Q: What does r²SCAN give for a neutral H interstitial (H_{i}) in As2In4NSb [R3m, rhombohedral] (32-atom cell)?
A: The largest atomic shift in the host crystal is 0.916 Å.

Task: estimate the HISS result for a neutral P-on-Ga antisite (P_{Ga}) (site 5 of 8) in ordered GaP0.375As0.625 [R3m, rhombohedral] (48-atom cell).
Answer: calculated maximum gap around the Fermi energy 0.695 eV and calculated highest occupied to lowest unoccupied eigenvalue gap 0.695 eV

Q: What does r²SCAN give for a Be substitutional on Ge (Be_{Ge}) in GeHf2 [I4/mcm, tetragonal] (1 in 8)?
A: The substitution energy E_sub is 1.70 eV.

Task: estimate the HSE06 result for ordered GaAs0.125Sb0.875 [Amm2, orthorhombic].
Answer: calculated maximum gap around the Fermi energy 0.705 eV and calculated highest occupied to lowest unoccupied eigenvalue gap 0.705 eV

Task: estimate the r²SCAN result for Ag2S4SiZn [Fmm2, orthorhombic].
Answer: mean atomic volume 20.7 Å^3/atom

Task: estimate the PBEsol+DMFT result for AlPd3 [Pm-3m, cubic].
Answer: maximum long-time d-shell magnetic moment in the paramagnetic phase 0.039 Bohr magnetons, largest instantaneous d-shell magnetic moment 0.697 Bohr magnetons and quasiparticle mass renormalization 1.068

Task: estimate the r²SCAN result for ordered ZrNbFe2As1.5P0.5 [Pm, monoclinic].
Answer: DOS within ~0.4 eV of E_F 0.646 states/eV per atom and ΔH_mix relative to ZrNbFe2P2 (Pmn21) and ZrNbFe2As2 (Pmn21) 4.332 meV/atom

Q: What does LDA give for the IrSiTe(010) surface [P2_1/c, monoclinic] (12.5 Å film) (remark: doubtful: it includes the strain energy of another functional's geometry)?
A: The γ_surf is 1.65 J/m^2.